According to r2SCAN with HSE06 band edges, tellurium on the selenium site in cubic ordered Mg0.25Zn0.75Se (P-43m, cubic) (an ordered alloy, in the growth that favours it most, with chemical potentials relative to the elements of 0 eV for Te and -0.56 eV for Se) (remark: not checked against measurements) has a defect formation energy ΔHD,q (q = +2, EF = EV) of 0.51 eV and a defect formation energy ΔHD,q (q = 0, EF = EV) of 0.22 eV.